Computed values

We ran r²SCAN on a Ga atom (bonded to 6 O; 3.81 Å from the defect) at an O vacancy holding one H (charge +1; as H on metal; the missing O was bonded to 2 In, 1 Ga and 1 Zn; nearest metals Ga at 1.8 Å, Zn at 2.1 Å, In at 2.2 Å, In at 2.5 Å and In at 3.4 Å) in amorphous In-Ga-Zn-O (In:Ga:Zn = 3:2:1) (remark: not checked against measurements; a learned potential made the glass; without the cell's charged background, about 0.2 eV higher per unit of positive charge; with the core hole its sign may differ) and found that its initial-state gallium 1s core-electron binding energy minus its mean value in the film without defects is -0.12 eV and its initial-state contribution to the Ga 1s binding energy shift, referenced to the same atom with no defect present is 0.00 eV.

When the reactant complex of the gas-phase abstraction Pt(CH3)3Cp + H → Pt(CH2)(CH3)2Cp + H2 (S = 1/2) is calculated with ωB97X-D3(BJ), the ΔS(298 K, 1 bar) relative to separated reactants is -55.4 J/(mol K).

We ran PBEsol ΔSCF on r2SCAN+rVV10 geometries on a surface F atom (bonded to Hf, and to Hf of the adsorbate; 1.9 Å below the adsorbate-free surface's top heavy atom) beside intact adsorbed HfCp(NMe2)3 on amorphous HfO2 with 6.7 F atoms/nm² (adsorption density 0.84 nm⁻²) (remark: its lab check passed, but had no case like this; one small patch, and a learned potential made the glass; the surface is metastable, as it has a lower form) and found that its F 1s binding energy (referenced to the vacuum level of the adsorbate-free surface, calibrated to one measured line) is 691.25 eV.

We ran r²SCAN on tungsten interstitial in amorphous GeSe (+4 charge state, Fermi level at the middle of the gap, averaged over supercells using the most stable site in each) (remark: not checked against measurements; a learned potential made the glass) and found that its E_sol (ref. bulk W) is 2.63 eV and its solution energy relative to an isolated W atom is -5.29 eV.